Calculated properties

Within r2SCAN molecular dynamics, the recoil ejection of HfF from the surface of amorphous HfO$_2$ surface with 6.7 nm⁻² OH, modified by OH→F replacement at 0.8 nm⁻² (simulated at 0 K in a 1.19 nm² cell, one trajectory: HfF (6 Hf-O bonds to the surface, Hf 1.67 Å below the highest atom) kicked as a whole along the outward normal with 15.4 eV, the departing fragment being the kicked atoms plus any ligands held on them, less any that have broken away) (remark: may be off, as the trajectory didn't conserve energy well; a learned potential made the glass) is found to have a vertical rise of the escaping fragment at 137.63 fs of 3.50 angstrom, a vertical rise of the escaping fragment at 170.62 fs of 4.00 angstrom, a vertical rise of the escaping fragment at 200.13 fs of 4.51 angstrom, a vertical rise of the escaping fragment at 228.26 fs of 5.02 angstrom and a vertical rise of the escaping fragment at 258.12 fs of 5.50 angstrom.